{"formula": "gas-phase dissociation Mg(thd)2⁻ → Mg(thd)⁻ + thd", "case": "thd: 2,2,6,6-tetramethyl-3,5-heptanedionato", "xc": "ωB97M-V//ωB97X-D3(BJ)", "remark": "not checked against measurements", "E_diss at 0 K [eV]": 5.03}
{"formula": "GaN", "sg": "P63mc", "case": "I2 stacking fault on (0001), under 2% compressive biaxial strain in the plane", "xc": "HSE06 on r2SCAN geometries", "electron potential-energy step across the fault, towards the cation face [eV]": -0.142}
{"formula": "bare (100)-oriented MgO substrate", "case": "etch step HF(g) → F (on 1 Mg) + H (on 1 O) (HF splitting its H-F bond, starting over Mg and O), 1.41 nm² surface cell", "xc": "r2SCAN+rVV10", "remark": "not checked against measurements", "ΔE_rxn from isolated reactants to product [eV]": -1.16}
{"formula": "gas-phase reaction between MoOCl4 and NH3 yielding the addition product Mo(NH2)(OH)Cl4", "xc": "ωB97M-V//ωB97X-D3(BJ)", "remark": "not checked against measurements", "heat of reaction ΔH at 298 K [kJ mol⁻¹]": 78.4, "reaction Gibbs energy Δ_rG at 100 °C and 1 bar [kJ mol⁻¹]": 130.3, "reaction Gibbs energy Δ_rG at 200 °C and 1 bar [kJ mol⁻¹]": 144.1, "reaction Gibbs energy Δ_rG at 300 °C and 1 bar [kJ mol⁻¹]": 157.7, "reaction Gibbs energy Δ_rG at 400 °C and 1 bar [kJ mol⁻¹]": 171.0}
{"formula": "polar orthorhombic (Pca21) HfO2 with Yb on 12.5% of the cation sites and compensating vacancies on 3.12% of the O sites", "case": "stress-free, one quasi-random Hf28Yb4O62 cell, uniform polarization reversal with the polar and spacer layers swapping roles", "xc": "DFT-r2SCAN", "remark": "the same calculation in r2SCAN+rVV10 missed its lab check; real films switch at far lower fields", "intrinsic coercive field from max. dE/dP along the path, forward switching [MV/cm]": 9.8, "backward-switching intrinsic E_c, from the steepest gradient of the energy–polarization path [MV/cm]": 5.0}
{"formula": "bare (100) face of TiN", "case": "reaction acetone → C3H6O* (in which its C bonds to the surface's N), lateral cell area 1.16 nm², under 10 Pa of gas", "xc": "transition-state theory on r2SCAN+rVV10", "remark": "this method missed its lab check on sticking probabilities; with estimated vibrations", "log10(A / s⁻¹) for the reaction from the adsorbed state at 250 °C": 14.2, "log10 of the forward rate constant from the adsorbed state (s⁻¹) at 250 °C": 7.5}
{"formula": "dehydrated a-SiO2 (1.4 free OH nm⁻², strained and exposed Si)", "case": "reaction O-H* + Ru(tmm)(CO)3 → O-Ru(CO)3(tmm·H)* (Ru(tmm)(CO)3 = tricarbonyl(trimethylenemethane)ruthenium) at a full inhibitor layer of aniline (bound by aniline → C6H6N* + H*; 1.4 per nm²), less one molecule per cell,, 1.45 nm² supercell", "xc": "HSE06-D3(BJ)//r2SCAN+rVV10", "remark": "not checked against measurements; one patch of a glass that a learned potential made; the slab has a lower form", "transition-state level, with the zero of energy at the separated reactants [eV]": 0.42, "activation energy E_a referenced to the adsorbed state [eV]": 1.15, "inhibitor-induced shift in transition-state energy (inhibited minus uninhibited surface, each at its best site) [eV]": 0.22, "reaction energy before product desorption, relative to the separated reactants [eV]": -0.89}
{"formula": "4H-carborundum", "case": "vacancy–Ge complex (Vac_C–Ge_Si), 4H polytype, charge +1, spin 1/2, on the hexagonal site of Si and the quasi-cubic site of C, about Cs symmetry, nucleus: C with 4 Si at 1.85 to 1.89 Å, 1.85 Å from the atom with the most spin, mean of 2 alike", "xc": "DD-PBE0 on HSE06 geometries", "isotropic HFCC for ¹³C [MHz]": 14.5, "b(¹³C) (where A∥ = a + 2b) [MHz]": 3.01, "integrated spin magnetization in the atom's Voronoi volume [electrons]": 0.030}
{"formula": "baddeleyite-type hafnium(IV) oxide", "case": "In atom occupying a Hf lattice site, charge state -1, free-carrier scattering neglected, defect concentration 1 × 10²⁰ cm⁻³, T = 300 K, RTA", "xc": "HSE06 (partly with r2SCAN force constants) + T-matrix and Boltzmann transport", "remark": "the same calculation in r2SCAN missed its lab check on dopants that give free carriers; the defect's scattering is probably a little low; the host's anharmonic force constants fit less well than usual", "frequency below which phonons contribute 50% of κ_L [THz]": 2.3, "mean free path below which phonons carry 50% of the heat [nm]": 41}
{"formula": "orthorhombic Pca2₁ ZrO2", "case": "(011)-oriented film, +3% biaxial strain", "xc": "DFT (LDA)", "remark": "not checked against measurements", "mean strain-clamped static permittivity, electronic plus ionic": 28.1, "film k value (static, out-of-plane, fixed strain)": 29.1, "ε_∞ (mean)": 5.49, "static relative permittivity ε_r along the long axis a at constant strain": 23.6, "static relative permittivity ε_r along the b axis at constant strain": 29.8, "static dielectric tensor component ε_33 at fixed strain, with 3 along the polar axis c": 30.9}
{"formula": "amorphous mixed oxide of indium, gallium and zinc in the atomic proportions 1:1:2", "case": "O vacancy holding one H (charge 0; as H on metal; the missing O was bonded to 3 In and 1 Zn; nearest metals Zn at 1.9 Å, In at 2.2 Å, In at 2.8 Å, In at 3.4 Å and Zn at 3.8 Å)", "xc": "LAK on r2SCAN geometries", "remark": "not checked against measurements; a learned potential made the glass; this form is never the stable one in HSE06", "In, Ga and H hyperfine-induced ESR width (SD of the full spectrum about its centre) [mT]": 419.1, "rms EPR linewidth ΔB_rms (whole pattern, In, Ga and H hyperfine structure, top-contributing nucleus left out) [mT]": 19.6, "participation ratio (PR) of the spin density as a fraction of a roughly 160-atom cell": 0.040}
{"formula": "bare CoSi2(111), ending in a Si-Co-Si trilayer", "case": "P atom (bonded to 3 H, and to Co of the surface) of intact adsorbed PH3, coverage 0.91 per nm²", "xc": "PBEsol ΔSCF on r2SCAN+rVV10 geometries", "remark": "its lab check passed, but had no case like this", "phosphorus 2p3/2 electron binding energy below the Fermi level after calibration against a single experimental peak [eV]": 130.72}
{"formula": "an adlayer of CO on Si-terminated Mo5Si3(110)", "case": "1.01 nm² cell", "xc": "harmonic free energies on rev-vdW-DF2", "remark": "not checked against measurements; rough, and ignores reactions", "equilibrium surface density of the adlayer, 200 °C, 10 Pa CO [per nm²]": 4.0, "equilibrium surface density of the adlayer, 300 °C, 10 Pa CO [per nm²]": 1.0, "equilibrium surface density of the adlayer, 400 °C, 10 Pa CO [per nm²]": 1.0}
{"formula": "Co/θ-TaN(0001) (single adatom, clean Ta-terminated surface)", "xc": "transition-state theory on r2SCAN+rVV10 with rev-vdW-DF2's prefactor", "remark": "this method missed its lab check on barriers; the program warned about an electronic state; functionals disagree on its spin; the slab's magnetism may be an artefact", "hopping rate per path in the easiest direction at 25 °C [s⁻¹]": 1.8e+09, "hopping rate per path in the easiest direction at 100 °C [s⁻¹]": 8.5e+09, "hopping rate per path in the easiest direction at 250 °C [s⁻¹]": 4.9e+10, "hopping rate per path in the easiest direction at 400 °C [s⁻¹]": 1.3e+11}
{"formula": "the gas-phase dissociative ionization e⁻ + GeH2F → GeH2⁺ (as loosely held pieces) + F + 2 e⁻", "xc": "r2SCAN-D4//ωB97X-D3(BJ)", "remark": "not checked against measurements", "thermochemical threshold E_th(0 K) [eV]": 13.32}
{"formula": "the gas-phase dissociative electron attachment e⁻ + AlMe2Ph → AlMePh⁻ + CH3", "xc": "r2SCAN-D4//ωB97X-D3(BJ)", "remark": "not checked against measurements", "thermochemical threshold E_th(0 K) [eV]": 2.34}